DFT results

| Formula | Space group | Functional | Remark | E_f [eV atom⁻¹] |
|---|---|---|---|---|
| IrCo₃GeSi₃ | R3, No. 146 | N12 | - | -0.75 |
| ZnHfN₂ | R3̄m, No. 166 | GGA-PBEsol | - | -1.04 |
| V₆WSi | Pm3̄, No. 200 | GAM | - | -0.31 |
| Ni₂Sn | Fd3̄m, No. 227 | DFT-LDA | - | -0.07 |
| NbPt₂S₃Se₃ | Cm, No. 8 | DFT-LDA | doubtful: it includes the strain energy of another functional's geometry | -0.60 |
| Cu₂AgC₃N₃S₃ | Cm, No. 8 | DFT-LDA | doubtful: it includes the strain energy of another functional's geometry | 0.20 |
| BeAg₂SnTeSe₃ | P1, No. 1 | r²SCAN | - | -0.39 |
| MgPbSSe | C2/m, No. 12 | GAM | - | -0.56 |
| Ga3B2As5 | R3m | r²SCAN | - | -0.12 |
| InGa₂PSb₂ | P3m1, No. 156 | PET-MAD-S 1.6 (machine-learned potential) | - | -0.21 |
| Hf₂SSe₂Te | P3m1, No. 156 | DFT-LDA | - | -1.29 |
| TaIrRhAl | I4̄m2, No. 119 | PET-OMAD-S (machine-learned potential) | - | -0.75 |
| V₂MoS₅Te | P3m1, No. 156 | r2SCAN+D3(BJ) | - | -0.94 |
| YAlTe₂ | Pm, No. 6 | r²SCAN | - | -1.07 |
| ScZrRuIr | F4̄3m, No. 216 | AM05 | - | -0.79 |
| Zr₄TiMoN₆ | P3m1, No. 156 | r2SCAN-L | doubtful: it includes the strain energy of another functional's geometry | -1.57 |